We ran HSE on Na4TiO4 (P-1) and found that its calculated least direct gap is 4.98 eV, its density is 2.68 g/cm³ and its energy above competing phases is -63 meV/atom.